With r²SCAN, we obtain for Sr<sub>3</sub>Ge<sub>4</sub>O<sub>5</sub>Se<sub>6</sub> (space group #8) a mass density of 4.14 g/cm3, a decomposition energy (negative if stable) of 43 meV/atom and a cohesive energy of 4.42 eV atom⁻¹.
With r²SCAN, we obtain for MnFeN<sub>2</sub> (space group #122) a mass density of 5.35 g/cm3, a decomposition energy (negative if stable) of 38 meV/atom, a cohesive energy of 4.69 eV atom⁻¹ and a total DOS at the Fermi energy of 0.34 per eV per atom.
With r²SCAN, we obtain for YAsTe (space group #62) a mass density of 6.34 g/cm3, a decomposition energy (negative if stable) of -13 meV/atom and a cohesive energy of 4.45 eV atom⁻¹.
In the lab, S8O (Pca21) shows a density of 2.13 g/cm³. With r²SCAN+D4, we obtain for S8O (space group Cm) a mass density of 1.93 g/cm3 and a decomposition energy (negative if stable) of 81 meV/atom.
Calculations on huntite-type erbium aluminium borate with r²SCAN0 yield a mass density of 4.57 g/cm3 and a decomposition energy (negative if stable) of -5 meV/atom.
In experiments on Tl3PS4 (K3PS4 type, Pnma), the density is 6.04 g/cm³ (X-ray density, X-ray diffraction). With r²SCAN, we obtain for Tl3PS4 (space group Cmcm) a mass density of 5.83 g/cm3 and a cohesive energy of 3.19 eV atom⁻¹.
In the lab, Ba2CaTeO6 (Fm-3m) shows a density of 6.04 g/cm³ (perovskite-type, X-ray density). Calculations on double perovskite Ba<sub>2</sub>CaTeO<sub>6</sub> with PBE yield a mass density of 5.85 g/cm3, a decomposition energy (negative if stable) of -69 meV/atom and a cohesive energy of 5.04 eV atom⁻¹.
With r²SCAN, we obtain for Rh<sub>4</sub>BeAl<sub>3</sub> (space group #139) a mass density of 8.28 g/cm3, a decomposition energy (negative if stable) of 0 meV/atom, a cohesive energy of 5.60 eV atom⁻¹ and a total DOS at the Fermi energy of 0.16 per eV per atom.
Calculations on Li3ZnInSi2 (space group I212121) with r²SCAN+rVV10 yield a mass density of 3.73 g/cm3, a decomposition energy (negative if stable) of 55 meV/atom and a cohesive energy of 2.91 eV atom⁻¹.
Calculations on MnSc<sub>4</sub>S<sub>5</sub> (space group #87) with r²SCAN+rVV10 yield a mass density of 3.77 g/cm3, a decomposition energy (negative if stable) of 93 meV/atom, a cohesive energy of 5.50 eV atom⁻¹ and a total DOS at the Fermi energy of 0.43 per eV per atom.
With r²SCAN+rVV10, we obtain for BaY<sub>2</sub>PdO<sub>5</sub> (space group #127) a mass density of 6.75 g/cm3, a decomposition energy (negative if stable) of -24 meV/atom and a cohesive energy of 6.32 eV atom⁻¹.
With r²SCAN+U, we obtain for Cd<sub>5</sub>Ni<sub>2</sub>O<sub>8</sub> (space group #71) a mass density of 7.13 g/cm3 and a decomposition energy (negative if stable) of 59 meV/atom.
With r²SCAN+rVV10, we obtain for Cs<sub>6</sub>PtSeI<sub>2</sub> (space group #99) a mass density of 4.73 g/cm3 and a cohesive energy of 2.74 eV atom⁻¹.
With r²SCAN+U, we obtain for SrMn<sub>5</sub>O<sub>6</sub> (space group #157) a mass density of 4.42 g/cm3 and a decomposition energy (negative if stable) of 31 meV/atom.
Calculations on AgVI<sub>3</sub> (space group #148) with r²SCAN+rVV10 yield a mass density of 5.67 g/cm3, a decomposition energy (negative if stable) of 24 meV/atom and a cohesive energy of 3.09 eV atom⁻¹.
With r²SCAN+U, we obtain for V<sub>3</sub>Tc<sub>2</sub>F<sub>15</sub> (space group #8) a mass density of 3.44 g/cm3, a decomposition energy (negative if stable) of 27 meV/atom and a total DOS at the Fermi energy of 0.13 per eV per atom.
With r²SCAN, we obtain for Sc<sub>3</sub>NiCuSi (space group #38) (NSP calculation) a mass density of 4.54 g/cm3, a cohesive energy of 4.74 eV atom⁻¹ and a total DOS at the Fermi energy of 0.53 per eV per atom.
With PBE, we obtain for CsPdCrF<sub>6</sub> (space group #119) a mass density of 3.57 g/cm3, a decomposition energy (negative if stable) of 107 meV/atom, a cohesive energy of 3.89 eV atom⁻¹ and a total DOS at the Fermi energy of 1.02 per eV per atom.
Calculations on Ni<sub>4</sub>As<sub>3</sub>P<sub>5</sub> (space group #146) with r²SCAN yield a mass density of 5.94 g/cm3, a decomposition energy (negative if stable) of 33 meV/atom, a cohesive energy of 4.02 eV atom⁻¹ and a total DOS at the Fermi energy of 0.12 per eV per atom.
With r²SCAN+U, we obtain for LiMnO(AsO<sub>4</sub>) (space group #2) a mass density of 4.35 g/cm3 and a decomposition energy (negative if stable) of 30 meV/atom.
With r²SCAN+rVV10, we obtain for CsNaTiS<sub>3</sub> (space group #63) a mass density of 3.18 g/cm3, a decomposition energy (negative if stable) of 5 meV/atom and a cohesive energy of 4.26 eV atom⁻¹.
Calculations on Tl2SnTe2 (space group P-3m1) with r²SCAN+rVV10 yield a mass density of 7.57 g/cm3, a decomposition energy (negative if stable) of 37 meV/atom, a cohesive energy of 2.92 eV atom⁻¹ and a total DOS at the Fermi energy of 0.02 per eV per atom.
Calculations on Zr<sub>2</sub>Mn<sub>3</sub>Sn (space group #166) with PBE yield a mass density of 7.67 g/cm3, a decomposition energy (negative if stable) of 139 meV/atom, a cohesive energy of 4.70 eV atom⁻¹ and a total DOS at the Fermi energy of 0.90 per eV per atom.
Calculations on NS<sub>2</sub>O<sub>2</sub> (space group #8) with r²SCAN+D4 yield a mass density of 2.23 g/cm3 and a decomposition energy (negative if stable) of 296 meV/atom.